Simulation summary

HSE06 run on BaSrBiF (space group P4/nmm) finished: theoretical band gap = 1.29 eV